First-principles data

clean, distorted cubic TaN(100) surface, surface Ta atom (bonded to 5 N, and to N of the adsorbate; level with the adsorbate-free surface's top heavy atom) beside adsorbed atomic N, adsorption density 0.65 nm⁻²
functional: r²SCAN ΔSCF on r²SCAN+rVV10 geometries
remark: its lab check passed, but had no case like this; the thin slab distorts; the surface is metastable, as it has a lower form; the slab is probably too thin, so it may be 0.4 eV off; its calibration, in a metal, may not carry over; a bond of the surface opens
core-level Ta 4f7/2 binding energy (from the Fermi level, calibrated to one measured line): 23.13 eV